Calculated properties

According to CHGNet 0.3.0 (machine-learned potential), MnBa3Sb2O6 (P-3m1, No. 164) has a bulk modulus B0 of 43 GPa.
At the PET-OMAD-S (machine-learned potential) level, TiV2MoSi2 (Pm) shows a Voigt–Reuss–Hill shear modulus of 48.66 GPa, a VRH Young's modulus of 133.4 GPa, a Poisson's ratio (Voigt–Reuss–Hill average) of 0.371, a longitudinal sound velocity vl (polycrystalline) of 6.236 km/s, a transverse wave speed cT in a polycrystalline solid of 2.825 km/s and an elastic Debye temperature θD of 396.3 K.
At the rVV10 level, Mg2Rh (P-62m) shows a near-Fermi-level density of states (DOS, window half-width ≈ 0.4 eV) of 0.350 states/eV per atom.
According to HSE, CaUO4 (calcium monouranate) (R-3m, No. 166) (remark: doubtful) has an electron effective mass of 3.17 m_e.
According to r²SCAN, the (001) surface of FePt2 (I41/amd) (11.5 Å film) has a net spin moment of 1.38 μB/atom.
At the PBE0 level, neutral aluminum on the arsenic site (site 1 of 4) in Al6GaAs7 (I-4m2, No. 119) (periodic cell with 28 atoms) (remark: doubtful: a hybrid seldom loses a moment, so this one has probably kept a false state from its start) shows a calculated largest energy gap near the Fermi level of 0.724 eV, a calculated occupied-unoccupied gap of 0.000 eV, a net spin magnetization integrated over the cell of 0.000 μB and a maximum local spin moment of 0.000 μB.
At the HSE level, a zinc atom occupying a lithium lattice site in cation-ordered rocksalt trilithium niobate (site fraction 1/12) shows a lattice parameter a of 8.436 Å, an average bond length at the dopant site (6 nearest neighbors) of 2.126 Å and a relative change in volume per atom of 1.681 %.
According to r2SCAN+D3(BJ), a neutral arsenic monovacancy in Sb3AsTe3 (C2/m, No. 12) (periodic cell with 42 atoms) has an average nearest-neighbor outward relaxation at the defect site of 0.005 Å and a maximum displacement of a host atom from its unrelaxed position of 0.222 Å.